Calculated properties

We ran vdW-DF2 on the (010) face of Zn₂Pb₃S₅ (No. 12) (4.1 Å film) and found that its electron affinity is 3.99 eV.